We ran r2SCAN meta-GGA on an O atom (bonded to 2 In, 1 Ga and 1 Zn; 3.04 Å from the defect) at an O vacancy holding one H (charge -1; as H on metal; the missing O was bonded to 1 In, 1 Ga and 2 Zn; nearest metals Zn at 1.9 Å, Ga at 1.9 Å, In at 2.3 Å, Zn at 2.4 Å and Ga at 3.5 Å) in amorphous InGaZnO4 of low density (5.53 g/cm³) (remark: such values missed their lab check; a learned potential made the glass; it may ionize in a larger cell; metals trap two of the electrons, and in HSE06 such forms are almost never as stable as charge +1) and found that its ¹⁷O quadrupole coupling C_Q (eQV_zz/h) is -3.76 MHz and its quadrupole asymmetry parameter η is 0.39.